{"formula": "reaction intermediate of TaCl5 + Ga(CH3)3 → Ta(CH3)Cl4 + Ga(CH3)2Cl (ligand exchange, gas phase)", "case": "S = 0, new bonds formed and old bonds not yet broken", "xc": "ωB97X-D3(BJ)", "length of the Ta–Cl bond that is cleaved in the reaction [Å]": 2.50, "Ta–Cl Mayer BO (bond cleaved in the reaction)": 0.65, "length of the Ga–C bond that is cleaved in the reaction [Å]": 2.19, "Ga–C Mayer BO (bond cleaved in the reaction)": 0.43, "separation of the tantalum and carbon atoms between which the reaction forms a bond [Å]": 2.36, "Mayer bond order of the Ta–C bond formed in the reaction": 0.70}